Simulation summary

* amorphous Si3N4 surface with 4.3 NH2 nm⁻² and 4.3 NH nm⁻², reaction N-H* + HfCl4 → N-HfCl3* + HCl at a full inhibitor layer of acetic acid (bound by AcOH + NH2* → C2H3O2* + NH3; 4.3 per nm²), less one molecule per cell,, 1.16 nm² cell: HSE06-D3(BJ)//r2SCAN+rVV10 (remark: not checked against measurements; its edge-sharing tetrahedra may be unusually reactive; one patch of a glass that a learned potential made; the slab has a lower form) transition-state energy referenced to the reactants at infinite separation -0.63 eV, surface reaction barrier starting from the adsorbed state 1.59 eV, TS energy on the inhibited surface relative to that on the uninhibited surface, each at its best site 0.87 eV, E(adsorbed products) − E(separated reactants) -0.82 eV, reaction energy from the separated reactants to the separated products -0.74 eV
* pseudomorphic Al/Ir(110): r2SCAN+rVV10 biaxial coherency strain relative to the film's own unstrained face-centered cubic (110) plane (positive in tension) -3.9 %
* nickel nitride in #182, r2SCAN structure: r2SCAN + Boltzmann transport with a constant relaxation time (remark: this method missed its lab check on Hall coefficients for a constant mean free path; so anisotropic that a polycrystal's value can lie far from the mean) weak-field ordinary Hall coefficient at 295 K with the magnetic field along the a axis 0.627 ×10⁻¹⁰ m³/C, low-field ordinary Hall coeff. (295 K, B ∥ c, n-type negative) 5.48 ×10⁻¹⁰ m³/C, orientation-averaged normal Hall coefficient at 295 K (low field, negative for n-type conduction) 2.25 ×10⁻¹⁰ m³/C
* ordered Si0.5Ge0.5 in #216, germanium recoil atom, bonded to 4 Si, 144-atom cell at 0 K, kicked along [0.32 -0.48 1], 26° from pointing at a bonded neighbour, on a line that passes 1.1 Å from the Si atom 2.2 Å ahead, one trajectory after a recoil of 17.2 eV: r2SCAN molecular dynamics time of maximum potential energy 136.7 fs, displacement of the primary knock-on atom from its lattice site at maximum potential energy 3.51 Å, minimum Ge–Ge distance reached in the cell 2.03 Å, shortest Ge-Si interatomic distance in the supercell during the trajectory 1.82 Å, minimum Si–Si distance reached in the cell 2.28 Å
* gaseous ZnH(hmds)⁻, doublet, anion of: (bis(trimethylsilyl)amido)hydridozinc: ωB97X-D3(BJ) (remark: the ion is at best metastable) ZPE correction 6.350 eV
* freestanding (101)-oriented tetragonal HfO2 (P42/nmc) thin film with a thickness of 8 cation layers, indexed on a 3.6 × 3.6 × 5.2 Å cell, with 4 × (O replaced by 2 F) on each face per 45 Å² cell: r2SCAN+rVV10 (remark: not checked against measurements; it may have no barrier to the lower form; only metastable) average cation Bader charge in cation layer 1 (counted from the surface with the higher vacuum level) 2.74 e, average cation Bader charge in cation layer 2 (counted from the surface with the higher vacuum level) 2.67 e, average cation Bader charge in cation layer 3 (counted from the surface with the higher vacuum level) 2.68 e, average cation Bader charge in cation layer 4 (counted from the surface with the higher vacuum level) 2.67 e, average cation Bader charge in cation layer 5 (counted from the surface with the higher vacuum level) 2.67 e, average cation Bader charge in cation layer 6 (counted from the surface with the higher vacuum level) 2.67 e
* gas-phase dissociative ionization e⁻ + Ru(EtCp)Me(CO)2 → Ru(EtCp)(CO)2 + CH3⁺ + 2 e⁻: B2GP-PLYP-D3(BJ)//ωB97X-D3(BJ) (remark: not checked against measurements) thermochemical reaction threshold ΔE(0 K) 12.19 eV
* SiO2 on Si(111), interstitial H (charge +1; 5.1 Å into the amorphous SiO2 from the interface; nearest its centre are H at 0.0 Å, O at 1.0 Å and O at 2.3 Å) in a stack: PBEsol on HSE06 geometries (remark: atoms' shifts narrowly missed their lab check; one small model of the interface) defect-induced initial-state O 1s CLS of a single atom at 3.8 Å from the centre of the defect 0.70 eV
* HBr adsorbed on Mo(110) precovered with 6.2 Br per nm², 1.12 nm² cell: rev-vdW-DF2 smallest bond length between Br of the adsorbate and Mo of the surface 2.77 Å, d_Br–H of the adsorbed species 1.49 Å
* gas-phase reaction Co(CO)3(NO) → Co(CO)2(NO) + CO: PBE0-D3(BJ) (remark: this method missed its lab check; the functionals disagree widely) bond dissociation enthalpy at 298 K 143.3 kJ/mol, ΔS of reaction at T = 298 K and p = 1 bar 167 J/(mol K)
* clean amorphous Al2O3 surface, surface Al atom (bonded to 3 O, and to C of the adsorbate; 0.2 Å below the adsorbate-free surface's top heavy atom) beside reacted AlMe3 (split into C2H6Al (on Al and O) and CH3 (on Al)), coverage 0.90 per nm²: r2SCAN+rVV10 (remark: one small patch, and a learned potential made the glass; other products may be lower) minimum Al–O bond length 1.68 Å, longest Al–O bond length 1.78 Å, aluminum–carbon bond distance to the adsorbate 2.19 Å
* a-Si2N2O with NH2, OH and NH surface densities of 1.7, 3.4 and 3.4 nm⁻², reaction N-H* + B2H6 → N-B2H5* + H2, 1.18 nm² cell: r2SCAN+rVV10 (remark: not checked against measurements; its edge-sharing tetrahedra may be unusually reactive; one patch of a glass that a learned potential made; other bonds change too; the slab has a lower form) E(adsorbed products) − E(separated reactants) -0.72 eV, reaction energy from the separated reactants to the separated products -0.66 eV, energy cost of desorbing the volatile by-product 0.06 eV
* α-cristobalite SiO2(101) with 4.9 single Si-OH groups per nm², reaction O-SiMe2(NMe2)* + N2O → O-SiMe(NMe2)(OMe)* + N2 (oxidant's insertion; following O-H* + SiMe2(NMe2)2 → O-SiMe2(NMe2)* + HNMe2; the grafted Si is bonded to one O of the surface), 1.63 nm² cell: transition-state theory on HSE06-D3(BJ)//r2SCAN+rVV10 (remark: not checked against measurements) lg(k/s⁻¹), adsorbed state → TS, at 300 °C -13.2, lg(k/s⁻¹), adsorbed state → TS, at 400 °C -9.4
* the reaction CHCN* → CH* + CN* on Si-terminated NiSi2(111): optB88-vdW//rev-vdW-DF2 (remark: not checked against measurements) reaction energy with each species adsorbed separately 0.78 eV
* BaCd11 in #141, r2SCAN structure: LAK average Fermi velocity 8.50 ×10⁵ m/s
* pair of neutral Cl and Au atoms in vacuum, lowest electronic state found, classical scattering by the repulsive part of the potential, by centre-of-mass energy: scalar-relativistic MP2 (remark: not checked against measurements) transport cross section at 100 eV 4.13 Å², transport cross section at 300 eV 2.64 Å²